PET-OMAD-S+D3(BJ) (machine-learned potential) run on LiSbS3 (R3c) (remark: without LO-TO splitting) finished: maximum zone-center phonon frequency (no LO-TO splitting) = 376 cm^-1
GGA-PBEsol run on WC-type NbN (P-6m2), at 3 GPa finished: volume strain εV = -0.867 %
GGA-PBE run on Ti3V2S2Se8 (P3m1) finished: DOS within ~0.4 eV of EF = 0.491 states/eV per atom, spin polarisation of the electronic states near the Fermi level = 9.49 %, maximum atom-resolved spin moment = 1.120 Bohr magnetons
EAM (force field) run on Pt3Ni3Al2 (Pmmm), +0.8% isotropic strain within the (001) plane finished: strain energy = 0.789 meV atom⁻¹, direction-averaged in-plane stress σip (positive for tension) = 1.160 GPa
PET-OMat-S (machine-learned potential) run on GeSi2O6 (C222) finished: average volume per atom = 14.9 Å³/atom
PET-MAD-S 1.6 (machine-learned potential) run on Ge2BiSb3Te8 (R3m), +0.5% isotropic strain within the (0001) plane finished: average volume per atom = 30.4 Å³/atom
GFN1-xTB (tight binding) run on TaTi3S8 (P-3m1) (remark: doubtful: it relaxed to a cell whose proportions differ from the given one's by over 8%) finished: average volume per atom = 16.9 Å³/atom
PET-OMat-S (machine-learned potential) run on Sc5Al2N7 (C2/m) finished: Voigt–Reuss–Hill shear modulus = 144.2 GPa, Young's modulus (Voigt–Reuss–Hill average) = 351.1 GPa, ν (Hill average) = 0.218, longitudinal wave speed cL in a polycrystal = 9.795 km s⁻¹, polycrystalline transverse sound velocity = 5.884 km s⁻¹, elastic Debye temperature θD = 878.5 K